DFT results

We ran optB88-vdW//r2SCAN+rVV10 on HfCl4 adsorbed on a full inhibitor layer of bis(dimethylamino)dimethylsilane (bound by SiMe2(NMe2)2 → SiC4H12N* + C2H6N*; 1.3 per nm²), less one molecule per cell, on bare C54 TiSi2(001) surface (1.57 nm² surface unit cell) (remark: not checked against measurements; includes a rearrangement of the surface; its electronic state is in doubt; the slab has a lower form) and found that its E_ads of the molecule (negative = bound) is -3.74 eV. We ran PBE0-D3(BJ)//ωB97X-D3(BJ) on the gas-phase dissociation nPrCHO → nPr + HCO (parent molecule: butanal) (remark: not checked against measurements) and found that its bond dissociation energy D_0 is 3.47 eV. We ran ωB97M-V//ωB97X-D3(BJ) on gaseous B(OH)2 (name: dihydroxoboron) and found that its B 2s AO contribution to the ionized MO (vertical ionization) is 38 %, its B 2p AO contribution to the ionized MO (vertical ionization) is 30 %, its O 2p AO contribution to the ionized MO (vertical ionization) is 22 %, its proportion of the orbital vacated on vertical ionisation lying outside the occupied shells of the free atoms is 10 % and its root-mean-square radius of the orbital emptied on vertical ionisation is 1.4 Å. We ran HSE06-D3(BJ)//r2SCAN+rVV10 on the etch step *OH + *OH → *O + H2O(g) (H2O forming from OH and a neighbouring OH; once the site has reacted with 2 HBr) on Al2O3(0001) (α phase, clean surface) (1.37 nm² supercell) (remark: not checked against measurements; the initial surface may have a lower form) and found that its ΔE_rxn (to separated products) is 2.82 eV. We ran PBE0-D3(BJ)//ωB97X-D3(BJ) on the electron-induced heterolysis Ru(OAc)2 → Ru(OAc)⁺ + OAc⁻ in the gas phase (remark: not checked against measurements) and found that its thermochemical onset at 0 K is 8.74 eV. We ran B3LYP-D4/C-PCM with no outer waters on the aqueous [Ni(CH4N2S)(H2O)5]²⁺ ion (octahedral, triplet, ligand bound by 1 S; ligand, in any protonation state: thiourea) and found that its harmonic frequency of the highest-energy normal mode is 3827 cm^-1. When the gas-phase dissociative electron attachment e⁻ + MoO2(OEt) → MoO2 + OEt⁻ is calculated with r2SCAN-D4//ωB97X-D3(BJ) (remark: not checked against measurements), the thermochemical onset at 0 K is 2.87 eV. When gaseous WMe5⁺ (singlet, cation of: pentamethyltungsten) is calculated with ωB97M-V//ωB97X-D3(BJ), the E(triplet) − E(singlet) is 0.45 eV.